{"compound": "orthorhombic Sr2Ba3Ge3", "space_group": "Cmcm, No. 63", "method": "r²SCAN, from the Fermi surface", "mean intraband plasma frequency [eV]": 0.69}
{"compound": "orthorhombic Os2Y3Ge3", "space_group": "Cmcm, No. 63", "method": "r²SCAN, from the Fermi surface", "mean intraband plasma frequency [eV]": 2.09}
{"compound": "tetragonal Zn5Sc2", "space_group": "P4/mbm, No. 127", "method": "r²SCAN+rVV10, from the Fermi surface", "mean intraband plasma frequency [eV]": 4.46}
{"compound": "PdPtTe2", "space_group": "R3m", "method": "r²SCAN, from the Fermi surface", "mean intraband plasma frequency [eV]": 6.32}